Simulation summary

Within DFT (r2SCAN), Fe4Co3 [R-3m] is found to have a bulk modulus B_0 of 198 GPa.
Within DFT (r2SCAN), CrMn2InN [P4/mmm] is found to have an imaginary dielectric function ε_2 (interband only) at 3 eV of 12 and an imaginary dielectric function ε_2 (interband only) at 5 eV of 8.7.
ordered CaPd2Sn0.5Si1.5 [P-4m2] was studied in DFT (r2SCAN), where its imaginary dielectric function ε_2 (interband only) at 0.5 eV equals 49, its imaginary dielectric function ε_2 (interband only) at 0.75 eV equals 52, its imaginary dielectric function ε_2 (interband only) at 1 eV equals 40, its imaginary dielectric function ε_2 (interband only) at 1.25 eV equals 28, its imaginary dielectric function ε_2 (interband only) at 1.5 eV equals 21 and its imaginary dielectric function ε_2 (interband only) at 2 eV equals 11.
Within DFT (r2SCAN), ordered TiFe2Ga0.5Al0.5 [P4/mmm] is found to have a mean Bader charge on titanium atoms of 1.29 e, a mean Bader charge on iron atoms of -1.00 e, a mean Bader charge on gallium atoms of -0.19 e and a mean Bader charge on aluminum atoms of 1.63 e.
Ba2NiPt4Sn3 [P-4m2] was studied in DFT (r2SCAN), where its volume magnetization μ_0M equals 0.054 T and its spin polarization of the density of states at the Fermi level equals -8 %.
Within DFT (r2SCAN), HfNiPtIn [F-43m] is found to have an imaginary dielectric function ε_2 (interband only) at 0.5 eV of 51, an imaginary dielectric function ε_2 (interband only) at 0.75 eV of 53, an imaginary dielectric function ε_2 (interband only) at 1 eV of 29, an imaginary dielectric function ε_2 (interband only) at 1.25 eV of 16, an imaginary dielectric function ε_2 (interband only) at 1.5 eV of 11 and an imaginary dielectric function ε_2 (interband only) at 2 eV of 14.
Na3YNp2S6 [C2/m] was studied in DFT (r2SCAN), where its effective electron mass in the a direction equals 0.34 m_0, its effective mass of electrons along the crystallographic b axis equals 0.35 m_0 and its electron effective mass perpendicular to the ab plane equals 0.76 m_0.
Within r2SCAN+rVV10, PbTcO4Br [C2/m] is found to have an electron occupation of the 6s subshell per lead atom of 1.9, a lead 6s band centre (filled states only, valence band top at zero) of -5.68 eV, an electron occupation of the 6p subshell per lead atom of 0.9, a lead 6p band centre (filled states only, valence band top at zero) of -3.02 eV, an electron occupation of the 4d subshell per technetium atom of 4.2 and a technetium 4d band centre (filled states only, valence band top at zero) of -5.63 eV.
Within r2SCAN+U, BaSn2VF8 [P-1] is found to have an onset of opposite-spin states below the top of the valence band of 1.60 eV and an opposite-spin conduction band edge above the CBM of 0.03 eV.
Within DFT (r2SCAN), CaRhIn [Pnma] is found to have an optical dielectric constant (real part, 633 nm) of -8.5 and an ε″(633 nm) of 17.
Within DFT (r2SCAN), Ba3Cu3Si2 [R-3m] is found to have a ΔE_f of -0.29 eV atom⁻¹.
NbCoRuSn [F-43m] was studied in DFT (r2SCAN), where its net magnetic moment μ equals 0.50 μ_B/atom.
La2CoRh [Amm2] was studied in DFT (r2SCAN), where its ΔE_f equals -0.33 eV atom⁻¹.
Within DFT (r2SCAN), Sr3PaPu2N6 [C2/m] is found to have a Pu-site μ_spin magnitude (incl. SOC) of 3.82 μB and a net spin magnetisation including spin-orbit coupling of 8.69 μB per formula unit.
Within hybrid DFT (HSE06), Re4Xe3O10F14 [P-1] is found to have a calculated min. direct gap of 3.24 eV, a calculated E_g^SOC of 3.21 eV and a calculated SOC-corrected minimum direct gap of 3.21 eV.
Within DFT (r2SCAN), BaAg6Si2 [P4/mmm] is found to have a ΔE_f of -0.12 eV atom⁻¹.